| crystal | symmetry | experiment | functional | enthalpy of formation [eV per atom] |
|---|---|---|---|---|
| Ba3PdIn2 | C2/c | - | r2SCAN | -0.54 |
| Dy2MgO6Ti | P21/c, #14 | - | PBE0 | -3.46 |
| KAg3Cd2 | Cmcm | - | r2SCAN | -0.05 |
| rhodium(III) oxide(II) | - | Rh2O3 (phase not stated): formation enthalpy -382.39 kJ/mol, or -0.79263 eV/atom (298 K) | r2SCAN | -0.89 |